{"formula": "Ti4HfRu", "sg": "P4/mmm", "xc": "DFT-r2SCAN", "formation energy [eV/atom]": -0.24}
{"formula": "PtAg", "sg": "P-6m2", "xc": "DFT (LDA)", "formation energy [eV/atom]": -0.03}
{"formula": "rhombohedral LaNi2Mg", "sg": "R-3m", "xc": "DFT-PBEsol", "formation energy [eV/atom]": -0.20}
{"formula": "hexagonal CsZnAs", "sg": "P63/mmc", "xc": "DFT-r2SCAN", "formation energy [eV/atom]": -0.56}
{"formula": "triclinic NiNbVO6", "sg": "P1", "xc": "RPA@r2SCAN", "remark": "doubtful: it includes the strain energy of another functional's geometry", "formation energy [eV/atom]": -2.18}
{"formula": "rhombohedral BaZnS2O8", "sg": "R-3", "xc": "DFT-PBEsol", "formation energy [eV/atom]": -1.91}
{"formula": "In3Al4Sb7", "sg": "R3m", "xc": "mBEEF", "remark": "doubtful: it includes the strain energy of another functional's geometry", "formation energy [eV/atom]": -0.23}
{"formula": "hexagonal VPtNi", "sg": "P-6m2", "xc": "vdW-DF", "formation energy [eV/atom]": -0.35}
{"formula": "trigonal ZrNb2WS8", "sg": "P3m1", "xc": "DFT-r2SCAN", "remark": "doubtful: it includes the strain energy of another functional's geometry", "formation energy [eV/atom]": -1.19}
{"formula": "Hf2S2SeTe", "sg": "P3m1", "xc": "rVV10", "formation energy [eV/atom]": -1.34}
{"formula": "monoclinic Ni8SnGe", "sg": "C2/m", "xc": "rVV10", "remark": "doubtful: it includes the strain energy of another functional's geometry", "formation energy [eV/atom]": 0.04}
{"formula": "rhombohedral WRu3C4", "sg": "R3m", "xc": "mBEEF", "formation energy [eV/atom]": 0.54}
{"formula": "cubic NaAlGe", "sg": "F-43m", "xc": "DFT (LDA)", "formation energy [eV/atom]": -0.08}
{"formula": "orthorhombic Ga3AlP3N", "sg": "Pmm2", "xc": "DFT-HSE06", "formation energy [eV/atom]": -0.50}
{"formula": "monoclinic Y2Cu3Ga", "sg": "Cm", "xc": "optPBE-vdW", "remark": "doubtful: it includes the strain energy of another functional's geometry", "formation energy [eV/atom]": -0.41}
{"formula": "rhombohedral Sr2Au3Pb", "sg": "R-3m", "xc": "optB88-vdW", "formation energy [eV/atom]": -0.54}